Computed values

* In2(CN2)3 (space group P-31m): r²SCAN bulk modulus 67 GPa
* Hf₂SbN₂ (space group Fddd, #70): r²SCAN density 8.73 g/cm³, energy above competing phases 97 meV/atom, cohesive energy 6.41 eV/atom, states at Fermi level 0.15 per eV per atom
* V₂W (space group P-3m1, #164), (01-12)-oriented surface: r²SCAN surface energy 3.04 J/m2
* Y₂Be₂SiO₇ (space group P2₁, #4): r²SCAN shear modulus 93 GPa, Young's modulus 236 GPa
* Ta₆Co₁₆Si₇ G phase: r²SCAN bulk modulus 244 GPa
* Co₂Si₃P (space group Pn-3m, #224): r²SCAN shear modulus 66.7 GPa, Young's modulus 177 GPa
* Ag₅V₂O₈ (space group P-4, #81): r²SCAN volume 14.7 Å³/atom
* Ca₆Hf₁₃N₁₉ (space group R-3, #148), dilute limit of O doping: r²SCAN heat of solution of O on N's site -7.73 eV, heat of solution of O on N's site at saturation -1.32 eV, change of volume by one atom of O on N's site -2.8 Å³
* RbNb₂O₄ (space group Pmmn, #59): r²SCAN formation energy -2.58 eV/atom
* TiReC2 (space group P63/mmc): r²SCAN net magnetic moment 0.00 μB/atom
* Ru₈Cu (space group P-3m1, #164): r²SCAN volume 13.4 Å³/atom
* YZrGe₂ (space group Amm2, #38): r2SCAN+rVV10 formation energy -0.91 eV/atom
* LaFe₄P₂ (space group P4₂/mnm, #136): r²SCAN formation energy -0.56 eV/atom
* Mn13Si2I24 (space group P-3): r2SCAN+U+rVV10 formation energy -0.64 eV/atom
* Ti₂Au₄N (space group P-3m1, #164), no spin: r²SCAN density 13.93 g/cm³, cohesive energy 4.69 eV/atom, states at Fermi level 0.494 per eV per atom
* Mg2In12Sn10PTe23 (space group Imm2), (011) surface: r²SCAN surface energy 0.23 J/m2
* Ge₃SbTe₂ (space group P3m1, #156): r²SCAN formation energy 0.06 eV/atom
* ordered ZrGe₀.₁₂₅Si₀.₈₇₅ (space group C2, #5): r²SCAN net magnetic moment 0.00 μB/atom
* Cs₃RbPtTe (space group Pmn2₁, #31), (110)-oriented surface: r2SCAN+rVV10 surface energy 0.31 J/m2
* Ti₂V₃CrB₂C₄ (space group Amm2, #38): r²SCAN density 5.52 g/cm³, energy above competing phases 24 meV/atom, cohesive energy 6.55 eV/atom, states at Fermi level 0.34 per eV per atom
* ThAgAsO (space group R-3m, #166): HSE calculated least direct gap 1.50 eV, calculated band gap with spin-orbit coupling 1.26 eV
* CaB₃N (space group P4/mbm, #127): r²SCAN formation energy -0.65 eV/atom
* Y₄GaSe₃ (space group Pm-3m, #221): r²SCAN shear modulus 47 GPa, Young's modulus 117 GPa
* ordered In₀.₅Ga₀.₅As (space group Pmn2₁, #31), (120)-oriented surface: r2SCAN+rVV10 surface energy 0.65 J/m2
* RbCuPtS3 (space group P-31m): r²SCAN volume 22.1 Å³/atom
* Au₂CuAl (space group Fm-3m, #225): r²SCAN shear modulus 30 GPa, Young's modulus 84 GPa
* rhombohedral LaWN₃: HSE net magnetic moment 0.00 μB/atom
* OsAsS (space group P2₁, #4): r²SCAN formation energy -0.29 eV/atom
* KSmP₂S₆ (space group P2₁, #4): r²SCAN (remark: 4f moments left out) net magnetic moment 0.00 μB/atom
* chalcopyrite ZnSiAs₂, (110)-oriented surface: r²SCAN ionization energy 5.37 eV
* CsLaIr₄Ge₂Si₂ (space group P4mm, #99): r²SCAN shear modulus 49 GPa, Young's modulus 119 GPa
* Sr₂FeO₃F (space group P4/nmm, #129): r2SCAN+U mean surface energy of the equilibrium shape 0.75 J/m², share of the equilibrium shape on its main form of face 51 %, flatness of the equilibrium shape 1.49, elongation of the equilibrium shape 1, sphericity of the equilibrium shape 0.87, formation energy of a 5 nm particle -2.821 eV per atom